Within PBEsol, Fe2Co2PdPtNi2 [No. 47] ((2,2) superlattice) is found to have a formation energy per atom of -0.1 eV atom⁻¹.